First-principles data

- BaY2PdO5 (P4/mbm): HSE06 calculated least direct gap 4.17 eV, calculated band gap with spin-orbit coupling 4.02 eV, density 6.73 g/cm³, energy above competing phases 34 meV/atom
- Ba2PI (R-3m): the study of doping limits (r2SCAN, against HSE06's band edges) n-type doping limit below the conduction-band bottom -0.958 eV, p-type doping limit above the valence-band top 0.68 eV
- Ga2TeSe2 (I41md): G0W0 from r2SCAN calculated band gap by G0W0 2.99 eV
- GaTiTaO6 (P42nm): evGW0 calculated band gap 4.09 eV
- HfPd5 (Cmmm): r²SCAN net moment 0.00 μB per atom
- Ta4CN (P-3m1): r²SCAN mean surface energy of the equilibrium shape 2.41 J/m², flatness of the equilibrium shape 1.037, elongation of the equilibrium shape 1, sphericity of the equilibrium shape 0.87, formation energy of a 5 nm particle -0.533 eV per atom
- ordered MgSe0.75S0.25 (R3m): r2SCAN+rVV10 depth of the self-trapped hole's level 0.57 eV, hole self-trapping energy 0.159 eV
- popovite (Cu5O2(AsO4)2): HSE06 energy of formation -0.97 eV per atom
- Nd3S2I5 (Pnma), H at an interstitial site (H_i): the study of a defect (r2SCAN+rVV10, against HSE06's band edges) defect's formation energy in mid-gap, under the growth that favours it 1.60 eV
- LiCaSb (Pnma), (102) facet: r²SCAN surface energy 0.73 J/m²
- Ag16SnGe7O24 (P1), (111) surface: r²SCAN surface energy 0.69 J/m²
- Y11NbF36 (P1): r²SCAN calculated band gap 1.83 eV